| Crystal | Case | Functional | Remark | Result |
|---|---|---|---|---|
| breakdown of Al(CH₃)₃I already adsorbed on Al-terminated θ-CuAl₂(001) into co-products Al(CH₃)₂I* and CH₃* | - | harmonic transition-state theory on optB88-vdW//rev-vdW-DF2 | the same calculation in rev-vdW-DF2 missed its lab check on barriers | log10(k1/s⁻¹), forward step, T = 200 °C 9.4; log10(k1/s⁻¹), forward step, T = 300 °C 10.0; log10(k1/s⁻¹), forward step, T = 400 °C 10.5; base-10 logarithm of the per-site reverse rate constant in s⁻¹ at 300 °C and unit coverages 5.0 |
| HI adsorbed on the Si-terminated HfSi(210) surface (b < c < a) | - | rev-vdW-DF2 | this method missed its lab check on binding energies | harmonic Gibbs free energy of adsorption at 10 Pa and 200 °C 0.35 eV; harmonic Gibbs free energy of adsorption at 10 Pa and 300 °C 0.57 eV; harmonic Gibbs free energy of adsorption at 10 Pa and 400 °C 0.78 eV |
| β-Si₃N₄(0001) (NH₂: 6.0 nm⁻², NH: 6.0 nm⁻²) | band of the rock of NH2 bonded to two Si (one mode per cell) at the reacting site after the step N-H* + MoF6 → N-MoF5* + HF, A_cell = 1.5 nm² | rev-vdW-DF2 | such values missed their lab check in r2SCAN+rVV10; the product may have lower forms; less sure, as it couples to atoms that were held | harmonic normal-mode frequency 767 cm⁻¹ |
| bare W(110) | bis(ethylbenzene)molybdenum adsorbed on a full inhibitor layer of butanal (bound by butanal → C4H7O* + ½ H2; 4.0 per nm²), less one molecule per cell,, 1.48 nm² cell | optB88-vdW//r2SCAN+rVV10 | not checked against measurements | non-dissociative adsorption energy (negative if bound) -1.25 eV |
| adatom of Cl on free-standing pentagonal monolayer PdS₂ | - | r2SCAN+rVV10 | - | preferred charge state when the Fermi level lies at the middle of the band gap 0.00 e |
| gaseous SiF2(OH)2 | - | PBE0-D3(BJ) | - | μ 2.36 D; highest occupied molecular orbital (HOMO) energy -10.24 eV; computed frontier orbital energy gap 9.59 eV; ZPE 91.8 kJ/mol; entropy at 298 K and standard pressure 331 J/(mol K); calculated harmonic wavenumber of the strongest IR absorption band 1010 cm⁻¹ |
| amorphous indium gallium zinc oxide with an atomic ratio of In:Ga:Zn = 4:2:3 | Zn atom (bonded to 5 O; 3.64 Å from the defect) at an O vacancy holding two H (charge +2; as one H on metal and a hydroxyl; the missing O was bonded to 4 In; nearest metals In at 2.1 Å, In at 2.3 Å, In at 2.6 Å, In at 2.6 Å and In at 3.3 Å) | LAK on r2SCAN geometries | such values missed their lab check; a learned potential made the glass | ⁶⁷Zn C_Q 8.8 MHz |
| gaseous AlMe(hfac) | name: (hexafluoroacetylacetonato)(methyl)aluminium | binary-encounter-Bethe (BEB) theory on Hartree-Fock orbitals with an ωB97M-V threshold | not checked against measurements | Maxwell-averaged electron ionisation rate coefficient ⟨σv⟩ at Te = 2 eV 3.3e-16 m³/s; Maxwell-averaged electron ionisation rate coefficient ⟨σv⟩ at Te = 3 eV 2.2e-15 m³/s; Maxwell-averaged electron ionisation rate coefficient ⟨σv⟩ at Te = 5 eV 1.5e-14 m³/s; Maxwell-averaged electron ionisation rate coefficient ⟨σv⟩ at Te = 10 eV 9.5e-14 m³/s |
| low-density a-InGaZnO₄ model with ρ = 5.53 g·cm⁻³ | Zn atom (neighbours O at 1.89, 1.95, 2.07 and 2.30 Å; H at 1.79 Å; nearest metal Ga at 2.79 Å; 1.79 Å from the defect) at interstitial H (charge 0; as H on metal; nearest metals Zn at 1.8 Å, In at 2.4 Å, Zn at 2.5 Å, In at 2.9 Å and Ga at 3.2 Å) | HSE06 on r2SCAN geometries | a learned potential made the glass; this form is never the stable one in HSE06 | s-channel spin population in the atom's projector augmented-wave sphere -0.014 electrons; p component of the local spin magnetization in the PAW sphere 0.011 electrons; d contribution to the atomic spin moment inside the PAW sphere 0.054 electrons |
| gas-phase formation of WF₅I and AlFI₂ from WF₆ and AlI₃ via ligand exchange | - | ωB97X-D3(BJ) | - | W–I internuclear separation for the new bond in the first-listed product 2.60 Å; Mayer bond order of the new W-I bond in the first product 1.25; charge on W in the first product from Hirshfeld population analysis 0.85 e; r(Al–F) for the bond formed in the second product 1.64 Å; Mayer bond order of the second product's new aluminum–fluorine bond 1.14; Hirshfeld charge at the Al center of the second product 0.50 e |
| gas-phase reaction HfH2 → HfH + H | - | a collision-limit estimate on CCSD(T)//PBE0-D3(BJ) | not checked against measurements; spin-orbit coupling is treated only roughly | log10(k∞,max/s⁻¹) at 200 °C -16.9; log10(k∞,max/s⁻¹) at 300 °C -11.2; log10(k∞,max/s⁻¹) at 400 °C -7.2 |
| gaseous Si(GeH3)Cl3 | name: trichloro(germyl)silane | B2GP-PLYP-D3(BJ)//ωB97X-D3(BJ) | - | vertical ionization potential 10.46 eV |